{"compound": "BaSr2O3", "space_group": "Immm", "method": "MS1", "average volume per atom [Å3/atom]": 19.9}
{"compound": "SrCaAg₂Cu₂Si₄", "space_group": "No. 21", "method": "DFT-PBEsol", "lowest Γ-point phonon frequency excluding acoustic modes (imaginary reported as negative) [1/cm]": 76.98}
{"compound": "zinc hexafluorotitanate", "space_group": "No. 148", "method": "RPA@r²SCAN", "ΔEf [eV per atom]": -3.12}
{"compound": "V₂Al", "space_group": "No. 139", "method": "MS-PBEl", "average volume per atom [Å3/atom]": 14.2}
{"compound": "ScPtPdZn", "space_group": "I-4m2", "method": "DFT-r2SCAN", "average volume per atom [Å3/atom]": 15.6}
{"compound": "Mg₂CdZn₃S₆", "space_group": "No. 156", "method": "DFT (LDA)", "remark": "doubtful", "directional harmonic mean hole mass ⟨1/mh*⟩⁻¹ [m₀]": 0.627}
{"compound": "ErSeF", "space_group": "No. 129", "method": "SOGGA", "DOS near EF (about ±0.2 eV) [states/eV per atom]": 2.282, "spin polarization near the Fermi level [%]": -87.46, "maximum local spin moment [μB]": 2.660}
{"compound": "Y₂In₃Ga₃P₈", "space_group": "No. 156", "method": "DFT-PBEsol", "electron effective mass m* [m₀]": 0.17}
{"compound": "NbIrAgAl", "space_group": "No. 216", "method": "MN15-L", "computed bandgap [eV]": 0.00}
{"compound": "VSi₂I₆", "space_group": "No. 12", "method": "rVV10", "directional harmonic mean hole mass ⟨1/mh*⟩⁻¹ [m₀]": 1.135, "G_Hill [GPa]": 11.45, "E_VRH [GPa]": 29.08, "maximum local spin moment [μB]": 2.719, "Voigt-Reuss-Hill Poisson ratio ν_VRH": 0.270}
{"compound": "CsRbAu2O4", "space_group": "Amm2", "method": "DFT-r2SCAN", "ΔEf [eV per atom]": -0.89}
{"compound": "CaFe2Si2", "space_group": "I4/mmm", "system": "+1% uniaxial strain along [100]", "method": "DFT-HSE06", "remark": "doubtful; without LO-TO splitting", "top zone-centre optical mode [1/cm]": 371}